DFT-HSE06 run on intermetallic Cs3Bi (space group Fm-3m, cubic), in the Cs3Sb lattice finished: calculated band gap = 0.9 eV [lab value: unstrained Cs3Bi (β, Fm-3m): band gap 0.55 eV]
DFT-PBE run on Cs3ZnCl5 (cesium zinc chloride) (space group I4/mcm, tetragonal), uniaxially strained by -3% along [110] finished: calculated band gap = 4.5 eV
DFT-PBE run on trigonal LiNbO3 finished: calculated band gap = 3.4 eV [lab value: band gap 4.0 eV (approximate value)]
DFT-PBE run on Sc3BiO6 (scandium bismuth oxide) (space group R3, rhombohedral), uniaxially strained by +1.5% along [0001] finished: calculated band gap = 3.2 eV